First-principles data

With ωB97M-V//r²SCAN+rVV10, we obtain for the ligand transfer F* + BF2Cl → Cl* + BF3, which hands Cl to a top Si atom (originally bonded to 3 O and 1 F) on α-cristobalite SiO2(101) with 4.9 F per nm² (1.63 nm² cell) (remark: r2SCAN+rVV10 missed its lab check on barriers) an E(TS) − E(adsorbed state) of 1.31 eV, a transition state energy with respect to the separated reactants of 1.01 eV, an E$_{TS}$ − E$_{products}$(ads) of 1.42 eV and an overall barrier including desorption (largest rise from any state to a later one) of 1.31 eV.

With rev-vdW-DF2//r²SCAN+rVV10, we obtain for the etch step (*Ge)2(*GeH)Ge(SH) + HF(g) + H2O(g) → (*Ge)2GeF(SH) + *GeH2 + H2O(g) (HF breaking the Ge-Ge dimer bond, with H2O as the proton's relay) on Ge(100)-(2×1), with one SH and one H on each dimer, and every SH on the same side of the row (at a site where one Ge atom starts bonded to S at 2.26, Ge at 2.45, Ge at 2.46, Ge at 2.50 Å, 1.28 nm² cell) (remark: r2SCAN+rVV10 missed its lab check on barriers) an E(TS) − E(adsorbed state) of 1.42 eV, a transition state energy with respect to the separated reactants of 0.39 eV and an E$_{TS}$ − E$_{products}$(ads) of 0.94 eV.

Calculations on the reaction SiH3* → SiH2* + H* (decomposition of an adsorbed fragment; the group's H moves to a surface Si atom that is three or more bonds from its site, and its Si atom bonds to a surface Si atom that is two bonds from its site) at the two atoms of one dimer (Si-SiH3 and Si-H) on Si(001)-(2×1), bare except at the reaction site (periodic surface cell, 2.36 nm²) with HSE06-D3(BJ)//r²SCAN+rVV10 (remark: r2SCAN+rVV10 missed its lab check on barriers; a bare dimer is flat rather than buckled in some state; a spin crossing wasn't calculated) yield a forward reaction barrier, E$_a$,fwd of 0.94 eV.